Simulation summary

With DFT-r2SCAN, we obtain for Ba2CuAgCd2S5 [Cm, #8] (remark: without LO-TO splitting) a highest optical phonon frequency at Γ of 304 cm⁻¹. With DFT-PBEsol, we obtain for Sr2CN2O [R-3m, #166] (remark: without LO-TO splitting) a highest optical phonon frequency at Γ of 2147 cm⁻¹. Calculations on Sn5Si2C [P3m1] (at 4 GPa) with DFT-r2SCAN (remark: without LO-TO splitting) yield a highest optical phonon frequency at Γ of 715 cm⁻¹. Calculations on Ba2LiAuO4 [P4/mmm] with DFT-PBEsol (remark: without LO-TO splitting) yield a highest optical phonon frequency at Γ of 580 cm⁻¹. When AlP (F-43m) is measured, the zone-centre TO phonon is 13.2 THz. With DFT-r2SCAN, we obtain for cubic AlP (remark: without LO-TO splitting) a highest optical phonon frequency at Γ of 439 cm⁻¹. Calculations on WRu2Zn [P4/mmm, #123] with DFT-PBEsol (remark: without LO-TO splitting) yield a highest optical phonon frequency at Γ of 221 cm⁻¹. With PET-OMat-S (machine-learned potential), we obtain for Ti3Co2Cu [P4/mmm, #123] ((001)-plane biaxial strain: +3%) (remark: without LO-TO splitting) a highest optical phonon frequency at Γ of 268 cm⁻¹. Calculations on V6Mo3ZnW2 [Immm, #71] with DFT-PBEsol (remark: without LO-TO splitting) yield a highest optical phonon frequency at Γ of 310 cm⁻¹. With DFT-HSE06, we obtain for BaGa2Sb [P4mm, #99] (remark: without LO-TO splitting) a highest optical phonon frequency at Γ of 167 cm⁻¹. With SevenNet-l3i5+D3(BJ) (machine-learned potential), we obtain for BaGeAs2O8 [C2/m, #12] ((001) biaxial strain, ε∥ = +1%, ε⊥ = 0) (remark: without LO-TO splitting) a highest optical phonon frequency at Γ of 875 cm⁻¹. With MACE-MPA-0 (machine-learned potential), we obtain for V3Al [P4/mmm] (-2.4% biaxial strain in the (100) plane, other dimensions held) (remark: without LO-TO splitting) a highest optical phonon frequency at Γ of 331 cm⁻¹. Calculations on VMoGe4 [C2/m, #12] with DFT-HSE06 (remark: without LO-TO splitting) yield a highest optical phonon frequency at Γ of 294 cm⁻¹.